DFT results

[HISS] SmCuSb2 in P4/nmm: computed Eg = 0.00 eV
[DFT (PBEsol)] CdHgZnSe3 in Cm, (010) surface, 10.5 Å film: computed Eg = 0.98 eV
[HSE06 hybrid DFT] In2VO5 in Cmcm, (001) facet, t_film = 10.3 Å: computed Eg = 2.45 eV
[HSE12] MgZrAg in P4/nmm: computed Eg = 0.00 eV
[HSE06 hybrid DFT] TiCoAs in Pnma, (010) surface, 3.7 Å film: computed Eg = 0.00 eV
[HISS] LiRuO3 in Pnma: computed Eg = 0.00 eV
[r2SCAN meta-GGA] Pb4Sn4Se2Te3S3 in Pm: computed Eg = 0.15 eV
[HSE06 hybrid DFT] MgB2S4 in I4/m: computed Eg = 3.18 eV
[HISS] Ti5ZnGa2 in I4/mmm: computed Eg = 0.00 eV
[HSE06 hybrid DFT] Rh2ZnB in Cmcm, (110) surface, 5.6 Å film: computed Eg = 0.00 eV
[HSE06 hybrid DFT] In3Te in P4/mmm: computed Eg = 0.00 eV
[HSE06 hybrid DFT] MnV4PtC2 in Immm: computed Eg = 0.00 eV
[HSE06 hybrid DFT] MgY4Zn2Al in R-3m, (10-10) facet, t_film = 5.9 Å: computed Eg = 0.00 eV
[HSE06 hybrid DFT] iron(II) fluoride (FeF2) in C2/m, (100) facet, t_film = 7.7 Å (remark: not the ground state; doubtful): computed Eg = 2.87 eV
[BEEF-vdW] Cd2SnPbPAs3 in P1: computed Eg = 0.00 eV
[HSEsol] FrTlCl3, (110) film, about 8 Å thick, with I for the outermost Cl: computed Eg = 1.21 eV
[HSE06+D3(BJ)] HfZr4PtS12 in C2/m: computed Eg = 1.73 eV
[PBEsol+DMFT] Co2PdNi4 in R3m, (11-20) surface, 3.8 Å film: computed Eg = 0.00 eV
[HSE06 hybrid DFT] ordered HfTe0.5Se0.5 in Pc: computed Eg = 0.00 eV
[vdW-DF2] Ag6Al in C2/m: computed Eg = 0.00 eV
[DFT-LDA] YWO4 in Cmmm, (010) facet, t_film = 6.9 Å: computed Eg = 0.00 eV
[HSE03+SOC] ordered Sr0.5Ca0.5Si2 in I-4m2: computed Eg = 0.00 eV
[HISS] TiNb2Ge6 in C222: computed Eg = 0.00 eV
[HSE06 hybrid DFT] Ir2Cu3Al3 in P3m1, (11-20) facet, t_film = 4.2 Å: computed Eg = 0.00 eV
[HSEsol] MoInO4 in P2_1/c: computed Eg = 0.73 eV
[optPBE-vdW] TaVW4Mo2 in P-4m2: computed Eg = 0.00 eV
[HSE06+D3] Hf4SnS10 in C2/m, sheet, 1 layer: computed Eg = 1.91 eV
[HSE06 hybrid DFT] CaBe2P2 in P-3m1, (10-11) surface, 8.7 Å film: computed Eg = 1.80 eV
[r2SCAN meta-GGA] GaAl4As2Sb3 in I-4m2: computed Eg = 1.23 eV
[HSE06 hybrid DFT] Ag2SiSeTe2 in Cmc2_1, (010) facet, t_film = 7.4 Å: computed Eg = 1.89 eV
[DD-RSH-CAM] Tl2InN3O6 in C2: computed Eg = 3.19 eV
[DFT-LDA] Hf3ZrS4Te4 in Pm: computed Eg = 0.00 eV